Compound	Symmetry	System	Theory	Remark	Result
ZrAl17B36	R-3m, #166	-	r2SCAN	-	electronic density of states near the Fermi level (within about 0.4 eV) 0.104 states/eV per atom
gamma-vanadium dihydride	-	neutral oxygen in an interstitial position (O_i), periodic cell with 24 atoms	PBEsol	-	electronic density of states near the Fermi level (within about 0.4 eV) 0.533 states/eV per atom; total magnetization of the cell 0.040 Bohr magnetons; highest spin magnetic moment among all atomic sites 0.006 Bohr magnetons
BaNb4O6	Cmmm, #65	tantalum incorporated on the niobium sublattice (Ta_Nb) (5-fold site), 1 out of 12	HSE12s	-	electronic density of states near the Fermi level (within about 0.4 eV) 0.158 states/eV per atom
TaSn2S4Se2	C2/m, #12	2D sheet, 1 ML	MACE-MPA-0 (machine-learned potential)	doubtful: it includes the strain energy of another functional's geometry	formation energy from the elements -0.5 eV/atom
CdZnSiO4	Cm, #8	antimony incorporated on the zinc sublattice (Sb_Zn) (3-fold site), 1 out of 4	r2SCAN+D3(BJ)-ATM	-	substitution energy E_sub 2.1 eV
NaH3Co2Mo2O10	C2/m	Ga substituting for Co, 1 in 4	r2SCAN+rVV10	-	total magnetization of the cell 8 Bohr magnetons; highest spin magnetic moment among all atomic sites 2.579 Bohr magnetons
Pt3Cu5	R-3m, #166	neutral platinum on the copper site (Pt_Cu) (site 2 of 3), periodic cell with 32 atoms	SOGGA	-	electronic density of states near the Fermi level (within about 0.4 eV) 0.492 states/eV per atom
MgTeMoO6	-	2D sheet	r2SCAN	-	ionisation energy 8.2 eV
CrAlF6	R-3	(11-20) surface, 9.9 Å film	r2SCAN	-	net spin moment 0.4 μ_B/atom
MgZnGa4O8	R3m, #160	aluminum incorporated on the gallium sublattice (Al_Ga) (4-fold site), 1 out of 16	r2SCAN	-	lattice parameter along the a axis 5.870 Å; c 14.32 Å; ⟨d⟩ from the doped site to its 4 NNs 1.834 Å; relative variation of the volume per atom -0.458 %
SrPdAgSi2	I-4m2, #119	-	vdW-DF3-opt2	doubtful: it includes the strain energy of another functional's geometry	formation energy from the elements -0.5 eV/atom
Co3Pd	P4/mmm	neutral Co vacancy (next to 8 Co and 4 Pd), 32-atom cell	BEEF-vdW	-	electronic density of states near the Fermi level (within about 0.4 eV) 1.147 states/eV per atom; DOS spin polarization near E_F -72.62 %; total magnetization of the cell 42.37 Bohr magnetons; highest spin magnetic moment among all atomic sites 1.837 Bohr magnetons